Simulation summary

optPBE-vdW gives the (001) surface plane of orthorhombic GaSc4N5 (#71) (7.8 Å thick film) (remark: doubtful: it includes the strain energy of another functional's geometry) a surface energy of 3.13 J/m².

HSEsol gives a neutral Rh vacancy (next to 12 Rh) in FeRh4 (I4/mmm) (25-atom cell) (remark: not the ground state; doubtful) a net spin moment of the cell of 25.41 μB.

BEEF-vdW predicts that a neutral missing Te atom (site 4 of 8) in trigonal VMo2WTe8 (#156) (36-atom cell, μ_i = μ_i(pure element)) (remark: doubtful: it includes the strain energy of another functional's geometry) has a formation energy of 1.89 eV.

TM predicts that Pb substituting for Al in rhombohedral AlAg2KF6 (#148) (1 in every 4 substituted) (remark: doubtful: it includes the strain energy of another functional's geometry) has a substitution energy of 6.74 eV.